Simulation summary

| formula | symmetry | theory | remark | result |
|---|---|---|---|---|
| Mg6CrO8 | Fm-3m, no. 225 | r2SCAN+U | - | Curie point 3.5 K; mean-field critical temperature 5.9 K; Curie–Weiss θ 5.9 K; bandwidth of the spin-wave dispersion 4.1 meV; spin stiffness D 3.8 meV Å²; exchange stiffness A 0.02 pJ/m |
| EuYSi4N7 | P63mc, no. 186 | r2SCAN+U | - | Curie point 2.4 K; mean-field critical temperature 3.0 K; Curie–Weiss θ 3.0 K; bandwidth of the spin-wave dispersion 0.29 meV; spin stiffness D 1.3 meV Å²; exchange stiffness A 0.02 pJ/m |
| Zr2CrPt | P4/mmm, no. 123 | DFT (r2SCAN) | - | Curie point 342 K; bandwidth of the spin-wave dispersion 311 meV; spin stiffness D 631 meV Å²; exchange stiffness A 2.6 pJ/m |
| HfV4Mn5 | P4/mmm, no. 123 | DFT (r2SCAN) | may be wrong, to judge by measurements | Curie point 2660 K; mean-field critical temperature 3710 K; Curie–Weiss θ -5960 K; bandwidth of the spin-wave dispersion 872 meV; spin stiffness D 5600 meV Å²; exchange stiffness A 55 pJ/m |
| Sc6FeGa2 | P-62m, no. 189 | DFT (r2SCAN) | - | Curie point 488 K |
| Sr2PtScO6 | Fm-3m, no. 225 | DFT (r2SCAN) | - | Curie point 32 K; mean-field critical temperature 78 K; Curie–Weiss θ 78 K |
| Zn3Cr3O8 | R-3m, no. 166 | DFT (r2SCAN) | - | Curie point 106 K; mean-field critical temperature 129 K; Curie–Weiss θ 129 K; bandwidth of the spin-wave dispersion 34 meV; spin stiffness D 88 meV Å²; exchange stiffness A 2.0 pJ/m |
| BaNiTiS3 | Cmcm | DFT (r2SCAN) | - | Curie point 31 K; spin stiffness D 614 meV Å²; exchange stiffness A 0.20 pJ/m |
| Ni8IrS8 | Fm-3m | DFT (r2SCAN) | - | Curie point 71 K; spin stiffness D 457 meV Å²; exchange stiffness A 2.6 pJ/m |
| EuMg(CO3)2 | R-3, no. 148 | r2SCAN+U | - | Curie point 0.63 K; mean-field critical temperature 0.90 K; Curie–Weiss θ 0.90 K; bandwidth of the spin-wave dispersion 0.096 meV; spin stiffness D 0.24 meV Å²; exchange stiffness A 0.01 pJ/m |
| K3Ir2O6 | R-3 | DFT (r2SCAN) | - | Curie point 39 K; mean-field critical temperature 220 K; Curie–Weiss θ -259 K; bandwidth of the spin-wave dispersion 93 meV |
| La2CuSn | P21/m | DFT (r2SCAN) | - | Curie point 115 K; Curie–Weiss θ 219 K |
| ScMnCuSi2 | I-4m2, no. 119 | DFT (r2SCAN) | - | Curie point 368 K; mean-field critical temperature 525 K; Curie–Weiss θ 525 K |
| V6MnNi | Pm-3, no. 200 | DFT (r2SCAN) | - | Curie point 152 K; Curie–Weiss θ -362 K |
| Y2Ni9Ga | Cmmm, no. 65 | DFT (r2SCAN) | - | Curie point 152 K; mean-field critical temperature 212 K; Curie–Weiss θ 211 K |
| V4GaAsN2 | P-6m2, no. 187 | DFT (r2SCAN) | - | Curie point 149 K |
| Y2FeIn | P4/mmm, no. 123 | DFT (r2SCAN) | - | Curie point 527 K; mean-field critical temperature 705 K; Curie–Weiss θ 705 K |
| IrPtCu2 | R-3m, no. 166 | DFT (r2SCAN) | - | Curie point 88 K; mean-field critical temperature 128 K; Curie–Weiss θ 128 K |
| Cs2Co3RhF12 | C2/m, no. 12 | DFT (r2SCAN) | - | Curie point 44 K; mean-field critical temperature 78 K; Curie–Weiss θ -68 K; bandwidth of the spin-wave dispersion 21 meV; spin stiffness D 111 meV Å²; exchange stiffness A 0.50 pJ/m |
| RhPd7Pt4 | P-3m1, no. 164 | DFT (r2SCAN) | - | Curie point 352 K; spin stiffness D 257 meV Å²; exchange stiffness A 2.8 pJ/m |
| V5Mn4Ru | P4/mmm, no. 123 | DFT (r2SCAN) | may be wrong, to judge by measurements | Curie point 2550 K; mean-field critical temperature 3620 K; Curie–Weiss θ -6160 K; bandwidth of the spin-wave dispersion 937 meV |
| Ti4Mn3Cu | Pmmm, no. 47 | DFT (r2SCAN) | - | Curie point 1240 K; mean-field critical temperature 1560 K; Curie–Weiss θ 1560 K; bandwidth of the spin-wave dispersion 488 meV |
| La2Ni9In | Cmmm, no. 65 | DFT (r2SCAN) | - | Curie point 136 K; mean-field critical temperature 191 K; Curie–Weiss θ 190 K |
| Zr4Mn2In5 | P2/m, no. 10 | DFT (r2SCAN) | - | Curie point 233 K; mean-field critical temperature 962 K; Curie–Weiss θ 962 K; spin stiffness D 265 meV Å²; exchange stiffness A 2.2 pJ/m |